Simulation summary

La occupying one Zr lattice site in an orthorhombic-phase Hf₀.₅Zr₀.₅O₂ stack with TiN(111) top and bottom electrodes and excess O at an areal density of 5.6 nm⁻², site with 7 O ligands inside the orthorhombic Hf₀.₅Zr₀.₅O₂ layer, 5.2 Å away from the electrode's last atomic plane at interface 1, areal concentration 6.3×10¹³ per cm²; r2SCAN (remark: one site in one model); number of electrons transferred from the defect to the electrode (Bader) -0.40; net atomic charge of La from Bader analysis 2.08 e; shortest bond length of the La atom, to O 2.31 Å
interstitial H in a stack of amorphous ZrO₂ sandwiched between TiN(001) electrodes, 8.4 Å off the electrode's outermost plane at interface 1, located in a-ZrO₂, 8.6×10¹³ per cm²; LAK (remark: one site in one model); number of electrons transferred from the defect to the electrode (Bader) -0.14; net atomic charge of H from Bader analysis -0.59 e
interstitial F in a stack of monoclinic HfO2(010) between TiN(001) electrodes, 2.0 Å from the electrode's outer plane at interface 1, 9.4×10¹³ per cm²; LAK (remark: one site in one model; the defect moves or rebonds away from this site; includes another atom's leaving its site); number of electrons transferred from the defect to the electrode (Bader) -0.49; net atomic charge of F from Bader analysis -0.82 e
interstitial O in a Ti₃AlC(001)/m-HfO₂(001)/Ti₃AlC(001) stack, distance to the outermost electrode plane 1.9 Å, interface 1, sheet density 7.5×10¹³ cm⁻²; r2SCAN (remark: one site in one model); number of electrons transferred from the defect to the electrode (Bader) -0.84; shortest bond length of the O atom, to Al 1.86 Å; net atomic charge of O from Bader analysis -1.53 e
O_i in a TiN(001)/a-SiO₂/TiN(001) stack with 1.7 extra O atoms/nm², distance to the outermost electrode plane 2.0 Å, interface 1, sheet density 8.6×10¹³ cm⁻²; LAK (remark: one site in one model); number of electrons transferred from the defect to the electrode (Bader) -1.14; net atomic charge of O from Bader analysis -1.30 e
V_O in TaN(001)/a-Al₂O₃/TaN(001) with 4.8×10¹⁴ cm⁻² extra O, mixed Al/Ta site (1 Al, 1 Ta), 2.0 Å from the electrode's outermost plane at interface 2, 8.0×10¹³ cm⁻²; LAK (remark: one site in one model; only metastable here); number of electrons transferred from the defect to the electrode (Bader) 0.66
La substituting for Si in a stack of amorphous SiO₂ sandwiched between Mo(110) electrodes, with 1.8 nm⁻² of excess O, site in the amorphous SiO₂ film with 4 O bonds, 7.2 Å from the electrode's outermost plane at interface 1, 8.9×10¹³ cm⁻²; LAK (remark: one site in one model); number of electrons transferred from the defect to the electrode (Bader) 0.07; net atomic charge of La from Bader analysis 2.24 e
extra H atom at an interstitial site in a stack of monoclinic HfO₂(010) between Mo(110) electrodes, distance to the outermost electrode plane 1.2 Å, interface 1, sheet density 9.4×10¹³ cm⁻²; HSE06 (remark: one site in one model); number of electrons transferred from the defect to the electrode (Bader) -0.39; net atomic charge of H from Bader analysis -0.54 e
O vacancy in W(110)/m-HfO₂(010)/W(110) with Δn_O = +5.6 nm⁻², mixed Hf/W site (2 Hf, 2 W), 1.8 Å from the electrode's outermost plane at interface 1, 9.4×10¹³ cm⁻²; r2SCAN (remark: one site in one model); number of electrons transferred from the defect to the electrode (Bader) 1.17; minimum W-W distance across the vacant site 2.64 Å
O vacancy in an m-HfO₂(001) stack contacted on both sides by TaN(001) electrodes, interface #1, 7.6 Å from the electrode's outermost atomic layer, in the monoclinic phase of HfO₂, CN = 3 (Hf), 7.5×10¹³/cm²; r2SCAN (remark: one site in one model; unstable Bader basins); number of electrons transferred from the defect to the electrode (Bader) 0.00
interstitial O in a stack of amorphous Al2O3 between Mo(110) electrodes, 2.1 Å from the electrode's outer plane at interface 1, 8.9×10¹³ per cm²; LAK (remark: one site in one model); number of electrons transferred from the defect to the electrode (Bader) -0.51; net atomic charge of O from Bader analysis -1.65 e
N_i in an a-Al₂O₃ stack between TiN(001) electrodes with 5.2 O/nm² in excess, distance to the outermost electrode plane 1.0 Å, interface 1, sheet density 8.6×10¹³ cm⁻²; r2SCAN (remark: one site in one model; includes another atom's leaving its site); number of electrons transferred from the defect to the electrode (Bader) -1.34; length of the N atom's shortest bond, to N 1.35 Å; net atomic charge of N from Bader analysis -0.99 e
La substituting for Si in a stack of amorphous SiO₂ sandwiched between W(110) electrodes, with 1.8 nm⁻² of excess O, interface 1, 3.0 Å from the electrode's outer plane, site bound to 4 O, 8.8×10¹³ /cm²; LAK (remark: one site in one model; the defect moves or rebonds away from this site; includes another atom's leaving its site); number of electrons transferred from the defect to the electrode (Bader) -0.44; net atomic charge of La from Bader analysis 2.17 e
W on Al's site in a stack of amorphous Al2O3 between W(110) electrodes with 6.2 more O per nm², interface 1, 2.4 Å from the electrode's outer plane, site bound to 4 O, 8.8×10¹³ /cm²; PBEsol (remark: one site in one model; includes another atom's leaving its site); number of electrons transferred from the defect to the electrode (Bader) 0.48; net atomic charge of W from Bader analysis 1.87 e